| formula | symmetry | functional | volume [Å³/atom] |
|---|---|---|---|
| IrAsTe | Pca21 | PET-MAD-S 1.6 (machine-learned potential) | 20.0 |
| Sn2NaAgI6 | R3 | DFT-PBEsol | 37.1 |